Calculated properties

Formula	Case	Method	Remark	¹⁷⁷Hf Fermi contact hyperfine interaction [MHz]	¹⁷⁷Hf anisotropic hyperfine parameter b (A∥ = a + 2b) [MHz]
monoclinic hafnium dioxide	($\mathrm{Lu_{Hf}}$–$\mathrm{Si_{Hf}}$) defect complex, charge 0, spin 1/2, about C1 symmetry, nucleus: Hf with 7 O at 2.05 to 2.23 Å, 2.16 Å from the atom with the most spin	r2SCAN on HSE06 geometries	a lower, rearranged state exists; the isotropic part lacks core polarization	-9.74	-0.47